Simulation summary

Y6RuO12 (space group R-3, No. 148); DFT-r2SCAN; equilibrium crystal shape (ECS) elongation: 1; flatness of the Wulff polyhedron: 1.07; fraction of the Wulff shape covered by the predominant {hkl} family: 72 %; area-weighted mean surface energy from the Wulff construction: 0.891 J m⁻²; formation energy ΔE_f for a 5 nm crystallite: -3.172 eV/atom; Wadell sphericity of the Wulff polyhedron: 0.84
CaCu3Mn2Ru2O12 (space group Pn-3), (110) surface, slab: large; learned potential, on a structure that it relaxed and DFT didn't; MLIP adsorption energy of NH3 at the MLIP-relaxed geometry, without DFT relaxation: -1.83 eV
ordered Sc0.25Al0.75N (space group Amm2, No. 38); DFT-HSE06; calculated minimum direct band gap: 4.37 eV
Hg4Te3S (space group P-4m2); r2SCAN+rVV10; volume per atom: 32 A^3/atom
TiAu3 (space group Pmmn, No. 59); DFT-r2SCAN; shear elastic modulus: 53 GPa; E: 142 GPa
Ba7PbGa32O56 (space group C2, No. 5); DFT-r2SCAN; volume per atom: 15 A^3/atom
Co2AuTe4 (space group C2/m), (11-4) surface, no spin; r2SCAN+rVV10; work function Φ: 4.9 eV
Zr2Ti3Si4 (space group P21/c), (110) surface; DFT-r2SCAN; surface energy: 2.2 J m⁻²
ordered Mg0.5Hg0.5Se (space group Pmn21, No. 31); r2SCAN+rVV10; minimum anti-site pair energy: 0.00 eV
UNiZn (space group P-62m, No. 189); DFT-r2SCAN; formation energy: -0.2 eV/atom
CdHfO3 (space group R-3); DFT-r2SCAN; total magnetic moment per atom: 0.0 μB per atom
(0001)-oriented hafnium indium carbide MAX phase surface; RPBE (remark: on the Hf side of (0001), nearest to Hf); RPBE energy barrier for dissociative chemisorption of N2(g): 0.06 eV
(211)-oriented MoSi2-type Au2Al surface; DFT-r2SCAN; surface energy: 0.9 J m⁻²
Lu2RuAl4Ge2 (space group I4/mmm, No. 139); DFT-r2SCAN; formation energy: -0.7 eV/atom
Ta3SiTe6 (space group Pnma, No. 62); r2SCAN+rVV10; shear elastic modulus: 27 GPa; E: 66 GPa
Ti3Sn2O10 (space group Cmm2); DFT-HSE06; calculated bandgap: 3.5 eV
(001)-oriented ScRhAl surface (space group Pnma, No. 62); DFT-r2SCAN; surface energy: 1.8 J m⁻²
(321)-oriented Nb6OsPt surface (space group Pm-3, No. 200); DFT-r2SCAN; work function Φ: 3.9 eV
(0001)-oriented RuRh4 surface (space group R-3m, No. 166); DFT-r2SCAN; surface energy: 2.2 J m⁻²
MgGa2Te4 (space group I-4, No. 82); r2SCAN+rVV10; bulk modulus B_0: 32 GPa
Mg2Cd2TeSe3 (space group C2, No. 5); r2SCAN+rVV10; formation energy: -1.0 eV/atom
PtIr7N16 (space group P1, No. 1); DFT-r2SCAN; mass density: 13.23 g/cm^3; decomposition energy ΔE_d (compound minus competing phases): 363 meV per atom; cohesive energy: 5.15 eV/atom; density of states at the Fermi level: 0.14 per eV per atom
Sc3Fe8Al (space group R3m); DFT-r2SCAN; shear elastic modulus: 70 GPa; E: 176 GPa
Sc2Au (space group Pnma), (102) surface; DFT-PBEsol; work function Φ: 3.0 eV